Computed values

Task: estimate the rev-vdW-DF2 result for subsurface interstitial O beneath the ferromagnetic Co(0001) surface (2 O adatoms per cell (4.2 nm⁻²), the most weakly bound one moved to its preferred site between 2.15 and 4.3 Å deep while the rest remain adsorbed).
Answer: O height above the topmost atoms of the clean surface -2.87 Å, d_min(O–Co) 1.90 Å, distance from O to its nearest O neighbor in the adlayer 4.41 Å, Bader charge on O -1.06 e and change in slab magnetic moment 0.3 μB